{"compound": "tetragonal polymorph of Hf0.5Zr0.5O2 (P42/nmc) with silicon replacing 12.5% of the host cations", "system": "stress-free, one quasi-random Hf14Zr14Si4O64 cell", "method": "HSE06 on r²SCAN+rVV10 geometries", "remark": "not checked against measurements; the tetragonal cell is distorted, and is tetragonal only on average", "calculated band gap (counting any defect levels) [eV]": 5.63}
{"compound": "wurtzite AlN with Zn on 8.33% of the cation sites and Ti on 8.33% of the cation sites", "system": "stress-free, one quasi-random Al40Zn4Ti4N48 cell, uniform polarization reversal through the layered hexagonal structure", "method": "HSE06 on r²SCAN+rVV10 geometries", "calculated band gap (at the transition state) [eV]": 2.55}
{"compound": "KNbO3 perovskite", "system": "(001) film at +3% biaxial strain, space group Amm2", "method": "G0W0@PBEsol on r²SCAN+rVV10 geometries", "remark": "not checked against measurements", "calculated band gap [eV]": 4.10}
{"compound": "Y-substituted rutile TiO2 (8-f.u. supercell, 2 Y_Ti, 1 oxygen vacancy)", "system": "lowest arrangement found, (110) film clamped to the lattice of IrO2, space group Cm", "method": "r²SCAN+rVV10", "remark": "not checked against measurements; the rutile cell is partly reconstructed; for one orientation of the dopants", "calculated band gap [eV]": 3.08}
{"compound": "AlN (wurtzite), Sc content 45.8% of cation sites", "system": "stress-free, one quasi-random Al26Sc22N48 cell", "method": "DFT-HSE06", "remark": "this method missed its lab check", "calculated band gap (counting any defect levels) [eV]": 4.16}
{"compound": "antipolar orthorhombic (Pbca) Hf0.5Zr0.5O2 doped with 6.25 cat.% Ti", "system": "clamped to the polar phase's (001) plane at -3% biaxial strain, in its own lowest orientation, one quasi-random Hf15Zr15Ti2O64 cell", "method": "DFT (LDA)", "remark": "not checked against measurements", "calculated band gap (counting any defect levels) [eV]": 3.10}
{"compound": "perovskite SrTiO3/CaZrO3 (111) superlattice", "system": "1 and 1 cation planes in turn, stress-free, space group Pc", "method": "HSE06 on r²SCAN+rVV10 geometries", "remark": "not checked against measurements", "calculated band gap [eV]": 4.52}
{"compound": "ZnO (wurtzite), Sr content 25% of cation sites", "system": "stress-free, one quasi-random Zn36Sr12O48 cell", "method": "HSE06 on r²SCAN+rVV10 geometries", "remark": "this method missed its lab check", "calculated band gap (counting any defect levels) [eV]": 2.98}
{"compound": "rutile-structured TiO2", "system": "(101) film at +2% biaxial strain, space group P1", "method": "HSE06 on r²SCAN+rVV10 geometries", "remark": "not checked against measurements; its symmetry isn't settled", "calculated band gap [eV]": 3.45}
{"compound": "calcium- and zirconium-codoped wurtzite GaN, with 8.33% and 8.33% of cation sites occupied, respectively", "system": "(0001) film at 0% biaxial strain, one quasi-random Ga40Ca4Zr4N48 cell", "method": "DFT-PBEsol", "remark": "the same calculation in HSE06 missed its lab check", "calculated band gap (counting any defect levels) [eV]": 1.63}
{"compound": "cation-deficient wurtzite GaN with 6.25% of cation sites vacant to compensate Ge on 18.8% of cation sites", "system": "stress-free, one quasi-random Ga36Ge9N48 cell", "method": "DFT (LDA)", "remark": "the same calculation in HSE06 missed its lab check", "calculated band gap (counting any defect levels) [eV]": 1.30}
{"compound": "polar orthorhombic (Pca21) ZrO2 with Sc on 6.25% of the cation sites and compensating vacancies on 1.56% of the O sites", "system": "(001) film at 0% biaxial strain, one quasi-random Zr30Sc2O63 cell, uniform polarization reversal through the tetragonal structure", "method": "HSE06 on r²SCAN+rVV10 geometries", "calculated band gap (at the transition state) [eV]": 5.38}